Calculated properties

Experimentally, ZnGeAs2 (I-42d) has a thermal conductivity of 10.5 W/(m K) (298 K). According to r2SCAN+rVV10, chalcopyrite ZnGeAs2 (temperature: 300) has a phonon thermal conductivity κph in the direction where it is highest, from the Boltzmann equation with r2SCAN at 300 K of 21.20 W/m·K, an isotope-pure κph at T = 300 K, averaged over directions (BTE, r2SCAN) of 21.19 W/m·K, a fractional four-phonon contribution to the inverse lifetime of heat-carrying phonons at 300 K from Boltzmann transport theory at the r2SCAN level of 8.8 %, a cutoff MFP giving half of the total lattice thermal conductivity at 300 K by the BTE with the r2SCAN meta-GGA of 243.2 nm, a lattice thermal conductivity κa at 300 K from r2SCAN BTE calculations of 20.27 W/m·K and a κ_lat,b (300 K, BTE, r2SCAN) of 20.27 W/m·K.

At the r²SCAN level, RuNi2Zr2GdSb3 (P3m1) (temperature: 300) (remark: without scattering by spins) shows a phonon thermal conductivity κph in the direction where it is highest, from the Boltzmann equation with r2SCAN at 300 K of 7.11 W/m·K, an isotope-pure κph at T = 300 K, averaged over directions (BTE, r2SCAN) of 6.91 W/m·K, a lattice thermal conductivity κa at 300 K from r2SCAN BTE calculations of 7.11 W/m·K, a κ_lat,b (300 K, BTE, r2SCAN) of 7.11 W/m·K and a κph ∥ c (300 K, BTE, r2SCAN) of 6.03 W/m·K.

At the r2SCAN+rVV10 level, half-Heusler SnIrTa (temperature: 300) shows a phonon thermal conductivity κph in the direction where it is highest, from the Boltzmann equation with r2SCAN at 300 K of 22.89 W/m·K, an isotope-pure κph at T = 300 K, averaged over directions (BTE, r2SCAN) of 23.34 W/m·K, a fractional four-phonon contribution to the inverse lifetime of heat-carrying phonons at 300 K from Boltzmann transport theory at the r2SCAN level of 4.0 %, a cutoff MFP giving half of the total lattice thermal conductivity at 300 K by the BTE with the r2SCAN meta-GGA of 67.9 nm, a lattice thermal conductivity κa at 300 K from r2SCAN BTE calculations of 22.89 W/m·K and a κ_lat,b (300 K, BTE, r2SCAN) of 22.89 W/m·K.

According to r2SCAN+rVV10, Al4GaP5 (Cmc2_1) (temperature: 300, grain: 20) has a phonon thermal conductivity κph in the direction where it is highest, from the Boltzmann equation with r2SCAN at 300 K of 54.43 W/m·K, an isotope-pure κph at T = 300 K, averaged over directions (BTE, r2SCAN) of 42.70 W/m·K, a fractional four-phonon contribution to the inverse lifetime of heat-carrying phonons at 300 K from Boltzmann transport theory at the r2SCAN level of 7.4 %, a cutoff MFP giving half of the total lattice thermal conductivity at 300 K by the BTE with the r2SCAN meta-GGA of 255.7 nm, a lattice thermal conductivity κa at 300 K from r2SCAN BTE calculations of 54.43 W/m·K and a κ_lat,b (300 K, BTE, r2SCAN) of 27.22 W/m·K.

At the r²SCAN level, Cu2SmLaO4 (R-3m) (temperature: 300) shows a phonon thermal conductivity κph in the direction where it is highest, from the Boltzmann equation with r2SCAN at 300 K of 10.97 W/m·K, an isotope-pure κph at T = 300 K, averaged over directions (BTE, r2SCAN) of 8.61 W/m·K, a fractional four-phonon contribution to the inverse lifetime of heat-carrying phonons at 300 K from Boltzmann transport theory at the r2SCAN level of 15.4 %, a cutoff MFP giving half of the total lattice thermal conductivity at 300 K by the BTE with the r2SCAN meta-GGA of 95.3 nm, a lattice thermal conductivity κa at 300 K from r2SCAN BTE calculations of 7.31 W/m·K and a κ_lat,b (300 K, BTE, r2SCAN) of 7.31 W/m·K.

According to r²SCAN, BaSiO3 (P63/mmc) (temperature: 300) has a phonon thermal conductivity κph in the direction where it is highest, from the Boltzmann equation with r2SCAN at 300 K of 45.67 W/m·K, an isotope-pure κph at T = 300 K, averaged over directions (BTE, r2SCAN) of 18.07 W/m·K, a fractional four-phonon contribution to the inverse lifetime of heat-carrying phonons at 300 K from Boltzmann transport theory at the r2SCAN level of 9.4 %, a cutoff MFP giving half of the total lattice thermal conductivity at 300 K by the BTE with the r2SCAN meta-GGA of 37.3 nm, a lattice thermal conductivity κa at 300 K from r2SCAN BTE calculations of 4.00 W/m·K and a κ_lat,b (300 K, BTE, r2SCAN) of 4.00 W/m·K.

According to r²SCAN, Be3ZnSe4 (P-43m) has a phonon thermal conductivity κph in the direction where it is highest, from the Boltzmann equation with r2SCAN at 300 K of 28.71 W/m·K.

According to r²SCAN, AcHO (R-3m) (temperature: 300) has a phonon thermal conductivity κph in the direction where it is highest, from the Boltzmann equation with r2SCAN at 300 K of 20.90 W/m·K, an isotope-pure κph at T = 300 K, averaged over directions (BTE, r2SCAN) of 18.03 W/m·K, a fractional four-phonon contribution to the inverse lifetime of heat-carrying phonons at 300 K from Boltzmann transport theory at the r2SCAN level of 4.0 %, a cutoff MFP giving half of the total lattice thermal conductivity at 300 K by the BTE with the r2SCAN meta-GGA of 149.6 nm, a lattice thermal conductivity κa at 300 K from r2SCAN BTE calculations of 20.90 W/m·K and a κ_lat,b (300 K, BTE, r2SCAN) of 20.90 W/m·K.